Within PBEsol+D3(BJ), C8H5ClN4 in P-1 is found to have a theoretical VBM–CBM gap of 2.42 eV.

Zn3PrBi2 in P-3m1 was studied in MACE-MPA-0 (machine-learned potential), where its C44 equals 29.36 GPa, its νH equals 0.331, its longitudinal sound speed in the polycrystalline material equals 2.953 km/s, its transverse wave speed cT in a polycrystalline solid equals 1.483 km/s and its ΘD (elastic) equals 171.0 K.

Cu3BiTe4 in I-42m was studied in MACE-MPA-0 (machine-learned potential), where its Voigt–Reuss–Hill shear modulus equals 7.68 GPa, its VRH Young's modulus equals 21.66 GPa, its C11 equals 46.90 GPa, its C12 equals 35.93 GPa, its C13 equals 36.23 GPa and its C33 equals 49.21 GPa.

Within PBEsol, NpIr2Si2 in P4/nmm (remark: not the ground state; without LO-TO splitting) is found to have an ω_max(Γ) of 461 cm-1.

Within PBEsol, Sn6SSe3Te2 in P3m1 (on the lattice of Ge6SSe3Te2) is found to have a theoretical VBM–CBM gap of 0.00 eV.

Zn2Cd4Se3Te3 in Cm was studied in HSE06, where its theoretical direct band gap equals 1.405 eV and its mh* (harmonic average over directions) equals 0.246 m0.

MgGaB4 in Immm was studied in MACE-MPA-0 (machine-learned potential), where its Voigt–Reuss–Hill shear modulus equals 69.48 GPa, its VRH Young's modulus equals 183.7 GPa, its νH equals 0.322, its longitudinal sound speed in the polycrystalline material equals 8.115 km/s, its transverse wave speed cT in a polycrystalline solid equals 4.161 km/s and its ΘD (elastic) equals 655.9 K.

Ir2SbAsS2 in P21 (+4.5% shear strain between [100] and [010]) was studied in PBEsol (remark: doubtful), where its average electron effective mass equals 0.65 m0.

Within PBEsol, ScNaV2O7 in C2 is found to have a theoretical direct band gap of 3.146 eV.

Within PET-OMAD-S+D3(BJ) (machine-learned potential), Sn3SiS4Se4 in P2/m ((100) plane strained biaxially by -0.75%) (remark: doubtful: it relaxed to a cell whose proportions differ from the given one's by over 8%) is found to have an E_strained − E_unstrained of 1.243 meV/atom and an average in-plane stress (tensile positive) of -1.212 GPa.

Sc2AlGaN4 in Pm was studied in PBEsol, where its V/N equals 12.3 Å³ per atom.

Within HSE06, Hf5Mn4Ru in P4/mmm (remark: doubtful: it relaxed to a cell whose proportions differ from the given one's by over 8%) is found to have a theoretical VBM–CBM gap of 0.00 eV.

FeRhPtAu5 in Pmm2 was studied in LDA, where its N(E) within ~0.2 eV of EF equals 0.634 states/eV per atom, its near-EF spin polarization equals -37.45 % and its maximum local spin moment equals 3.142 Bohr magnetons.

scheelite-type BaWO4 in I41/a (+1% biaxial strain in the (100) plane) was studied in SevenNet-0 (machine-learned potential), where its E_strained − E_unstrained equals 0.728 meV/atom and its average in-plane stress (tensile positive) equals 0.663 GPa.

monoclinic HfO2 in P21/c (+3% [010]/[001] shear strain) was studied in LMBJ (remark: doubtful), where its mh* (harmonic average over directions) equals 2.634 m0.

Within r2SCAN, Mo3Si4Ge2 in C2 (remark: doubtful: the gap is so narrow that the bands may be crossed or inverted) is found to have a theoretical direct band gap of 0.566 eV.